DFT results

We ran HISS on a near-interface O vacancy with incorporated NH in model 2 of the a-SiO2/a-InGaZnO4 stack (2.3 angstroms inside the InGaZnO4 (amorphous) from interface 1) (remark: one site in one model; shallow levels aren't counted; the passivant doesn't stay bonded at the defect; the defect moves or rebonds away from this site; includes a wider rearrangement of the stack; a more oxidized form may be more stable) and found that its preferred charge state for a Fermi level at the valence band top of amorphous InGaZnO4 is 6 e.